Computed values

Calculations on an O vacancy with added H near the interface of amorphous Al2O3 on amorphous SiO2 (1.2 Å into the amorphous Al2O3 from interface 1) with r2SCAN (remark: one site in one model; the passivant doesn't stay bonded at the defect; includes a wider rearrangement of the stack; the same calculation in HSE06 missed its lab check) yield a transition level above valence band of amorphous Al2O3 (+3/+1) of 1.39 eV.